Crystal, Method, Remark, Result
interface of AlAs with Al0.0625Ga0.9375As0.5P0.5 (substrate: GaAs0.3125P0.6875(001)), HSE06 with spin–orbit coupling, -, conduction band offset of the second layer with respect to the first layer 0.468 eV; valence band offset of the first layer with respect to the second layer -0.240 eV; calculated E_g(first layer) 1.734 eV; calculated E_g(second layer) 1.961 eV
tetragonal IrO2(110)/cubic LaBi(100) interface, r²SCAN+rVV10, -, work of separation 2.80 J/m²; smallest cross-interface atomic separation 2.26 Å; Φ(film) − Φ(substrate) 2.38 eV
monoclinic Y2MoO6(100)/tetragonal SrMoO4(001) interface, r²SCAN+rVV10, -, work of separation 1.02 J/m²; smallest cross-interface atomic separation 2.31 Å; potential step due to the interface dipole 0.02 eV
Cd2SeTe(001)/ZrSi2 interface, r²SCAN with HSE06 band edges, this method failed a lab check: a barrier's change between two contacts on one III–V crystal; this method failed a lab check: a barrier's change between two nitrides or other such compounds on Si or Ge, φ_Bn 0.13 eV; φ_Bp 0.96 eV
single-layer GaSe in contact with WSi2(110), r²SCAN+rVV10 with HSE06 band edges, "this method failed a lab check: a barrier's change between two contacts, against spectra", φ_Bn 0.68 eV; φ_Bp 2.308 eV
Pnma PtGe(011) on R-3m PdCoO2(01-15), r²SCAN+rVV10, -, work of separation 2.26 J/m²; smallest cross-interface atomic separation 1.88 Å; Φ(film) − Φ(substrate) 0.60 eV
Fm-3m ZrB12(100) on Fm-3m ThP(100), r²SCAN+rVV10, -, work of separation 2.29 J/m²; smallest cross-interface atomic separation 1.97 Å; Φ(film) − Φ(substrate) 1.99 eV
AlN(11−20)/Au(001) interface, r²SCAN+rVV10 with HSE06 band edges, -, φ_Bn 3.23 eV
amorphous Al2O3–Sb3Si interface, r2SCAN, a learned potential made the glass, electrode work function (WF) after interface cleavage 4.436 eV; unrelaxed W_ad 0.330 J/m²
Sb(0001) on HfC(001) (rock salt structure), r²SCAN+rVV10, -, work of separation 0.70 J/m²; work of adhesion (capped at twice the metal surface energy) 0.60 J/m²; Young–Dupré contact angle 0 degrees; interfacial separation 2.67 Å
tetragonal Ni3P(110)/cubic K3AuO(110) interface, r²SCAN+rVV10, -, smallest cross-interface atomic separation 2.94 Å; potential step due to the interface dipole 3.06 eV
amorphous HfO2–Al3Si interface, r²SCAN with HSE06 band edges, a learned potential made the glass; doubtful, φ_Bp 4.304 eV
cubic Ge(110)/tetragonal CdSiAs2(110) interface, r²SCAN+rVV10, -, work of separation 1.90 J/m²; min. cross-interface atomic distance 2.42 Å; interface dipole barrier 0.24 eV
ZrCr2 on BP(001), r²SCAN with HSE06 band edges, this method failed its lab check, φ_Bn 0.90 eV; φ_Bp 1.04 eV
"Si(110)/Er3Si5 interface, with interfacial O", r²SCAN with HSE06 band edges, this method failed its lab check; 4f levels left out, φ_Bn 0.50 eV; φ_Bp 0.61 eV
trigonal Ta2N(0001)/cubic LaPt2(111) interface, r²SCAN+rVV10, -, work of separation 3.82 J/m²; smallest cross-interface atomic separation 2.66 Å; Φ(film) − Φ(substrate) 0.95 eV
interface of InxGa1−xAs (x = 0.625) with AlAs1−xSbx (x = 0.5625) (substrate: InP(001)), HSE06 with spin–orbit coupling, -, conduction band offset of the second layer with respect to the first layer 0.974 eV; valence band offset of the first layer with respect to the second layer -0.030 eV; calculated E_g(first layer) 0.536 eV; calculated E_g(second layer) 1.480 eV
cubic Al(100)/cubic MgSe2(100) interface, r²SCAN+rVV10, -, smallest cross-interface atomic separation 2.43 Å; potential step due to the interface dipole -0.94 eV
amorphous La0.6Ta0.4O1.9 deposited on 4H-SiC, r²SCAN with hybrid band edges, a learned potential made the glass, valence-edge offset (hole barrier) 2.364 eV
amorphous Lu0.6Ta0.4O1.16N0.5 deposited on GaN, r²SCAN with hybrid band edges, a learned potential made the glass, valence-edge offset (hole barrier) 0.073 eV
amorphous CaO deposited on GaSb, r²SCAN with hybrid band edges, a learned potential made the glass; this method failed its lab check, conduction-edge offset (insulator relative to the semiconductor) 1.377 eV; valence-edge offset (hole barrier) 2.875 eV
tetragonal Ba2ZrS4(001) deposited on rhombohedral Bi2Se3(0001), r²SCAN+rVV10 with HSE06 band edges, -, valence band offset of the film with respect to the substrate 0.44 eV
cubic Pt(100)/cubic MgO(100) interface, r²SCAN+rVV10, -, smallest cross-interface atomic separation 2.16 Å; potential step due to the interface dipole 1.92 eV
cubic K2S(110) deposited on tetragonal HfO2(100), r²SCAN+rVV10 with HSE06 band edges, -, valence band offset of the film with respect to the substrate 1.53 eV; conduction band offset of the film with respect to the substrate -1.42 eV